crystal & theory & remark & dissociation energy at 0 K [eV] \\
\hline
reaction B(GeH$_3$)Cl$_2$⁺(g) → B(GeH$_3$)Cl(g) + Cl⁺(g) & ωB97M-V//ωB97X-D3(BJ) & not checked against measurements & 8.62 \\
NbI$_3$⁻(g) → NbI$_2$(g) + I⁻(g) & ωB97M-V//ωB97X-D3(BJ) & not checked against measurements & 2.60 \\
RhH(CO)$_2$⁻(g) → Rh(CO)$_2$(g) + H⁻(g) & ωB97M-V//ωB97X-D3(BJ) & not checked against measurements & 3.24 \\
reaction TiF$_4$⁺(g) → TiF$_3$(g) + F⁺(g) & ωB97M-V//ωB97X-D3(BJ) & not checked against measurements & 8.62 \\
gas-phase reaction P(NH$_2$)⁻ → P⁻ + NH$_2$ & ωB97M-V//ωB97X-D3(BJ) & not checked against measurements & 3.03 \\
the gas-phase dissociation P(iPr)Cl2⁺ → PCl2 + iPr⁺ & ωB97M-V//ωB97X-D3(BJ) & not checked against measurements & 1.27 \\
gas-phase dissociation SiH(OMe)⁺ → Si(OMe)⁺ + H & ωB97M-V//ωB97X-D3(BJ) & not checked against measurements & 0.81 \\
gas-phase dissociation GeH3(OMe)⁺ → GeH2(OMe)⁺ + H & ωB97M-V//ωB97X-D3(BJ) & not checked against measurements & 1.21 \\
formation of separated SnH$_2$⁻ and C$_2$H$_4$ from the weakly bound fragment complex SnH$_2$(C$_2$H$_4$)⁻ in the gas phase & ωB97M-V//ωB97X-D3(BJ) & not checked against measurements & 0.13 \\
gas-phase dissociation TiCl3(OtBu)⁻ → TiCl2(OtBu)⁻ + Cl & ωB97M-V//ωB97X-D3(BJ) & not checked against measurements & 4.84 \\
CHFBrI⁻(g, loosely bound complex) → CHBrI(g) + F⁻(g) & ωB97M-V//ωB97X-D3(BJ) & not checked against measurements & 2.53 \\
the gas-phase dissociation SiH2(OH)2⁺ → SiH2(OH)⁺ + OH & ωB97M-V//ωB97X-D3(BJ) & not checked against measurements & 2.23 \\